Computed values

| Compound | Case | Theory | Remark | φ_Bn at the interface where P points from the electrode into the film [eV] | Electron injection barrier at the electrode to which the polarization points [eV] | Φ_p (P pointing away from the interface) [eV] | Hole SBH at the interface on the head side of the polarization vector [eV] |
|---|---|---|---|---|---|---|---|
| MFM capacitor at V = 0 (film: Pca21 Hf0.5Zr0.5O2 (001), both electrodes: IrO2 (100) with O termination) | 8 cation planes thick, ordered alloy, rutile IrO2 strained to fit the film, abrupt single-domain model, polarization counted from cubic fluorite, with 1 O removed for each outermost cation at its top interface, polarized away from the top interface | TASK on r²SCAN+rVV10 geometries | the same calculation in HSE06 missed its lab check; an electrode reconstructed | 2.83 | 1.93 | 2.48 | 3.38 |
| a shorted capacitor of wurtzite Al0.86B0.14N (0001) between Si-ended CoSi2(111) electrodes | 8 cation planes thick, ordered alloy with zigzag chains of the rarer cation, fluorite-type CoSi2 strained to fit the film, abrupt single-domain model | RPBE on r²SCAN+rVV10 geometries | the same calculation in HSE06 missed its lab check; the electrode is strained by up to 7.1%; an electrode reconstructed | 2.37 | 2.64 | 2.21 | 1.94 |